First-principles data

| Crystal | Space group | Method | Result |
|---|---|---|---|
| Ag3GdP2S8 | C2/c | r²SCAN | average Bader volume of Ag 20.3 Å3; average Bader volume of Gd 16.6 Å3; average Bader volume of P 10.2 Å3; average Bader volume of S 27.0 Å3 |
| Ba2GaSbS5 | Pnma | r²SCAN+rVV10 | average Bader volume of Ba 26.8 Å3; average Bader volume of Ga 11.8 Å3; average Bader volume of Sb 22.7 Å3; average Bader volume of S 30.6 Å3 |
| Al2Au3Ca | Pnma | r²SCAN | average Bader volume of Ca 14.9 Å3; average Bader volume of Au 30.2 Å3; average Bader volume of Al 7.3 Å3 |
| Zn6Co6Mg | Immm | r²SCAN | average Bader volume of Mg 6.0 Å3; average Bader volume of Co 13.2 Å3; average Bader volume of Zn 14.4 Å3 |
| Ga4ZrY | I-4m2 | r²SCAN | average Bader volume of Y 16.2 Å3; average Bader volume of Zr 17.3 Å3; average Bader volume of Ga 20.6 Å3 |
| TaRhSr4O8 | Cmmm | r²SCAN | average Bader volume of Sr 16.6 Å3; average Bader volume of Rh 11.1 Å3; average Bader volume of Ta 8.7 Å3; average Bader volume of O 13.9 Å3 |
| o-RuMoP | - | r²SCAN | average Bader volume of Mo 13.4 Å3; average Bader volume of Ru 14.1 Å3; average Bader volume of P 13.0 Å3 |
| KAgAmTe3 | Cmcm | r²SCAN+rVV10 | average Bader volume of K 22.0 Å3; average Bader volume of Ag 22.7 Å3; average Bader volume of Am 21.9 Å3; average Bader volume of Te 42.9 Å3 |